Calculated properties

extra Sc atom in amorphous sp²-bonded BN, charge +1, Fermi level at mid-gap, mean over cells' lowest sites
functional: HSE06 on r2SCAN geometries
remark: not checked against measurements; the glass is a bond-switching model; the guest binds to a flaw of the glass in some cells; an electronic state is unsure; the glass settled further in some cells
solution energy (against a free Sc atom): -7.25 eV

cadmium(II) telluride (space group F-43m, cubic), in shear on (001) along [100], other stresses relaxed
functional: RPBE
remark: not checked against measurements
engineering shear strain at the peak stress: 29.5 %

Ta substituting for Cu at the (112)[1-10] symmetric tilt grain boundary in θ-CuAl2, 1.21 solute atoms per nm²
functional: PBEsol + Landauer transport
remark: the same calculation in r2SCAN missed its lab check on pure metals' clean boundaries; may include another fault beside the boundary; a lower structure may exist; may not be converged
specific resistance added to the clean boundary's: 0.295 fΩ m²
specific resistance: 0.811 fΩ m²
mean electron reflection probability: 45.5 %
Landauer conductance per area: 0.5607 ×10¹⁵ S/m²

Te-doped AlP (F-43m, 6.25% of P sites substituted, 1.5×10²¹ cm⁻³), periodic array of neutral dopants, at the undoped r2SCAN lattice, site symmetry -43m
functional: r2SCAN
remark: not checked against measurements
mean nearest-neighbor distance of Te: 2.657 Å
displacement of Te from the lattice site: 0.00 Å
mean nearest-neighbor distance of the replaced atom in the undoped host: 2.372 Å

the aqueous cleavage of the Si-N bond of Si(NH2)F2-NHSiH3 (a cluster model of silicon nitride) by OH⁻ with N(CH3)4⁺, 3 further explicit waters, etchant at 1 mol/L, its parts already together, associative path
functional: LC-ωPBE-D3(BJ)/SMD//B3LYP-D4
remark: this method missed its lab check; ωB97M-V's Si-N barriers are far below those from measured etch rates
Gibbs energy barrier at 25 °C (largest rise from the reactants or any minimum reached first): 54.4 kJ/mol
log10 of the Eyring rate per bond in s⁻¹ (25 °C, 1 mol/L of preassociated etchant): 3.3

a-GaZnO (Ga:Zn = 1:5), Zn atom (neighbours O at 1.95, 2.01, 2.03 and 2.15 Å; nearest metal Zn at 2.73 Å; 5.11 Å from the defect) at an O vacancy holding one H (charge 0; as H on metal; the missing O was bonded to 2 Ga and 1 Zn; nearest metals Ga at 1.7 Å, Zn at 2.0 Å, Ga at 2.9 Å, Zn at 3.0 Å and Zn at 3.3 Å)
functional: r2SCAN
remark: a learned potential made the glass; it may ionize in a larger cell; this form is never the stable one in HSE06
net s spin on the atom (in its PAW sphere): 0.004 electrons
net p spin on the atom (in its PAW sphere): 0.002 electrons
net d spin on the atom (in its PAW sphere): 0.000 electrons

Si3N4/GaN stack with interfaces on the polar GaN faces, Ga atom (bonded to 4 N at 1.92 to 1.93 Å; 1.9 Å from the defect's centre; 1.5 Å into the GaN from the interface at the N face (000-1) of GaN) at an N dangling bond (backed by three Ga) (charge 0; spin moment 1 μB; 1.0 Å into the GaN from the interface at the N face (000-1) of GaN) in a stack
functional: HSE06 ΔSCF
remark: atoms' shifts narrowly missed their lab check; one small model of the interface; the mean of any spin-split line
core-level Ga 2p binding-energy shift (relative to the same atom without the defect): -0.12 eV

interface model of orthorhombic Hf0.5Zr0.5O2(100) on a-Al2O3, O vacancy (charge +2; at the interface; nearest its centre are O at 1.2 Å, O at 2.2 Å and Hf at 2.2 Å) in a stack
functional: PBEsol on HSE06 geometries
remark: atoms' shifts narrowly missed their lab check; one small model of the interface; the alloy is an ordered stand-in
initial-state O 1s binding-energy shift caused by the defect (one atom 2.4 Å from the defect's centre): 0.72 eV
initial-state O 1s binding-energy shift caused by the defect (one atom 2.6 Å from the defect's centre, the lower in value of 2 sorts there): 0.48 eV
initial-state O 1s binding-energy shift caused by the defect (one atom 2.6 Å from the defect's centre, the higher in value of 2 sorts there): 0.87 eV
initial-state Al 2p binding-energy shift caused by the defect (one atom 2.7 Å from the defect's centre): 0.30 eV
initial-state O 1s binding-energy shift caused by the defect (one atom 2.7 Å from the defect's centre, the lower in value of 2 sorts there): 0.37 eV
initial-state O 1s binding-energy shift caused by the defect (one atom 2.7 Å from the defect's centre, the higher in value of 2 sorts there): 0.64 eV

aluminium arsenide (space group F-43m, cubic), under a constant hydrostatic tension of 2 GPa, in tension along [100], other stresses relaxed, stress and strain counted from the hydrostatic state
functional: r2SCAN
transverse strain (along [010], at 30% tensile strain): -4.0 %
transverse strain (along [010], at 32.5% tensile strain): -4.0 %
transverse strain (along [010], at 35% tensile strain): -4.4 %
transverse strain (along [010], at 37.5% tensile strain): -4.7 %
transverse strain (along [010], at 40% tensile strain): -5.6 %

α-cristobalite SiO2(101) with 4.9 single silanols per nm², band of the Si-O stretch of OH bonded to Hf and Si (one mode per cell) at the reacting site before the step O-HfBr3* + H2O → O-HfBr2(OH)* + HBr (earlier: HfBr4 binds at O-H and loses Br as HBr), 1.6 nm² cell
functional: PBEsol
remark: not checked against measurements; less sure, as it couples to atoms that were held; rough, from few k-points
infrared intensity (per cell, summed over both in-plane directions): 440 km/mol

clean InP(110) surface after uptake of 2.0 O atoms/nm², 1.47 nm² cell
functional: r2SCAN+rVV10
remark: a rebuilt layer, which a real surface needn't reach; this method missed its lab check on level shifts
highest occupied level of the slab's upper half (relative to vacuum): -5.45 eV
lowest unoccupied level of the slab's upper half (relative to vacuum): -4.09 eV

Ta2N (space group P-3m1), free-standing 2.94 nm thick (0001) film, 18 atomic layers, both faces Ta-terminated and cut 1.26 Å above the next N layer, 300 K, current along [11-20], by projection on atomic spheres
functional: r2SCAN
share of the ballistic conductance (layer 7 from the top, Ta): 8.8 %
share of the ballistic conductance (layer 8 from the top, N): 1.2 %
share of the ballistic conductance (layer 9 from the top, Ta): 8.0 %